{"compound": "IrTi₇", "space_group": "#225", "method": "HSE06", "remark": "doubtful: it includes the strain energy of another functional's geometry", "formation energy from the elements [eV/atom]": -0.10}